Computed values

InGaZnO4 in the amorphous state, O atom (bonded to 2 Ga and 2 Zn; 3.25 Å from the defect) at interstitial H (charge -1; as a hydroxyl; nearest metals Ga at 2.3 Å, Ga at 2.4 Å, Ga at 2.7 Å, Zn at 2.7 Å and Zn at 2.7 Å)
functional: DFT-r2SCAN
remark: not checked against measurements; a learned potential made the glass; the structure isn't a minimum in HSE06; it may ionize in a larger cell; metals trap two of the electrons, and in HSE06 such forms are almost never as stable as charge +1; includes a lasting rearrangement of the glass; without the cell's charged background, about 0.2 eV higher per unit of positive charge; with the core hole its sign may differ
initial-state ΔBE(O 1s) vs. the O mean in the defect-free film: -0.10 eV
O 1s binding energy shift without final-state effects, relative to the same atom in the absence of the defect: -0.35 eV